With SOGGA, we obtain for PbZnS2 (P4/mmm, #123) a stiffness matrix element C13 of 33.02 GPa, a stiffness matrix element C33 of 151.6 GPa, a stiffness matrix element C44 of 21.90 GPa, a Hill-averaged Poisson ratio of 0.302, a longitudinal sound velocity vl (polycrystalline) of 4.125 km/s and a polycrystalline transverse sound velocity of 2.197 km/s.

Calculations on Ti3S5Te (P31m) (on the lattice of Hf3S5Te) with HSE06+D3(BJ) yield a computed energy gap of 1.02 eV.

Calculations on Hg3Zn3Se4Te2 (P3m1, #156) (+1% equibiaxial strain in (0001)) with SOGGA yield a strain energy Es of 1.370 meV per atom and a mean biaxial stress (tension positive) of 0.869 GPa.

Calculations on IrCu7 (P4/mmm, #123) (applied [100]–[001] shear of +1.8%) with DFT (PBEsol) yield an electronic density of states near the Fermi level (within about 0.2 eV) of 0.474 states/eV per atom, a strain energy Es of 1.200 meV per atom and a shear stress τ of 1.810 GPa.